Calculated properties

compound; functional; interface energy [J/m²]
6H-SiC(0001)–HfSn interface; r²SCAN; 1.26
AlGaN2(10-10)–Ca2In interface; r²SCAN; 0.54
3C-SiC(110)–Mo5Si3 interface; r²SCAN; 2.90
Nb3Ir on H-terminated diamond(001); r²SCAN; 2.88
GaAs(110)–Rh2Sn interface; r²SCAN; 0.58
Ge(110)–Hf2Si interface; r²SCAN; 0.63
GdSi2 on CdSe(0001); r²SCAN; -1.10
Si(110)–TiPt3 interface; r²SCAN; -0.45
3C-SiC(001)–Mg2Er interface; r²SCAN; 1.16
Ga2AsSb(110)–CoGa interface; r²SCAN; 0.83
H-terminated diamond(110)–Ti3Pt interface; r²SCAN; 1.00
SiGe(001)–LaZn5 interface; r²SCAN; 0.50
Ge(001)–Ta2C interface; r²SCAN; 1.36
3C-SiC(001)–TiRu interface; r²SCAN; 1.61
Ga2AsSb(001)–TiOs interface; r²SCAN; 1.04
TaIr3 on CdS(0001); r²SCAN; 1.34
CdZnTe2(110)–Bi interface; r²SCAN; 0.46
AlGaN2(0001)–ScPd3 interface; r²SCAN; 1.28
AlN(10-10)–ErBi interface; r²SCAN; 1.92
Zr2Ga on ZnO(000-1); r²SCAN; -6.06
β-Ga2O3(001)–Ti3Sb interface; r²SCAN; -2.92
3C-SiC(001)–Sm interface; r²SCAN; 0.89
InP(110)–VSb2 interface; r²SCAN; 0.82
NiZn on AlN(0001); r²SCAN; 2.02